Simulation summary

Within HSE06 on r2SCAN geometries, a Zn atom (bonded to 4 O; 1.97 Å from the defect) at an O vacancy (charge +2; the missing O was bonded to 1 In, 1 Ga and 1 Zn; nearest metals Zn at 2.0 Å, In at 2.3 Å, Ga at 2.9 Å, Zn at 3.2 Å and Ga at 3.3 Å) in reduced-density amorphous InGaZnO4 (ρ = 4.75 g cm⁻³) (remark: such values missed their lab check; a learned potential made the glass) is found to have a quadrupole coupling C_Q of ⁶⁷Zn of 26.9 MHz.